Formula & Symmetry & Method & Result \\
\hline
In$_3$NP$_2$ & P6$_3$mc, hexagonal & r2SCAN & mass per unit volume 5.248 g/cc; average nearest-neighbour interatomic distance 2.360 Å; unit cell dimension a 3.962 Å; c-axis lattice parameter 19.57 Å; mean first-shell distance at the In site 2.421 Å \\
In$_3$Li & Pm$\bar{3}$m, cubic & r2SCAN & mass per unit volume 6.356 g/cc; average nearest-neighbour interatomic distance 3.190 Å; unit cell dimension a 4.511 Å; avg. NN distance at the Li site (12 neighbors) 3.190 Å \\